PtNi₇B₄ (No. 35) by DFT (r2SCAN) => D_calc 9.940 g/cm^3, ⟨dNN⟩ 2.124 Å, cell parameter a 4.294 Å, unit-cell edge length b 7.065 Å, unit cell dimension c 7.149 Å, avg. NN distance at the Pt site (15 neighbors) 2.535 Å
Sr₂AuSbO₆ (No. 12) by DFT (PBEsol) (remark: doubtful: two programs disagree under PBEsol) => electron effective mass m* 3.65 m_e
MgLa₂CoO₆ (No. 148), -0.8% uniaxial strain along [0001] by PBEsol+SOC => net magnetic moment μ 0.1 μB per atom
ordered In₀.₂₅Ga₀.₇₅P (No. 156), -3% biaxial strain in the (10-10) plane by r2SCAN+rVV10 => electron effective mass m* 0.19 m_e